Simulation summary

With GGA-PBE, we obtain for Bi2 I1 La1 O4 (No. 123) (no spin) an E<sub>f</sub> of -1.88 eV per atom. With r²SCAN, we obtain for Fe6 Ga6 Gd1 (No. 71) a crystallographic density D<sub>x</sub> of 8.14 g/cm3, an energy relative to the most stable decomposition products of -5 meV/atom, an E<sub>coh</sub> of 4.04 eV per atom and a N(E<sub>F</sub>) of 0.41 per eV per atom. With G₀W₀@r2SCAN, we obtain for Li5 N1 O1 (No. 166) (start: r²SCAN) a lowest direct r2SCAN+G0W0 bandgap of 4.71 eV and a lowest direct bandgap relative to the fundamental bandgap (one-shot GW from r2SCAN) of 0.65 eV. Calculations on F6 K2 Li1 Lu1 (No. 225) with r2SCAN+rVV10 yield an E<sub>f</sub> of -3.63 eV per atom.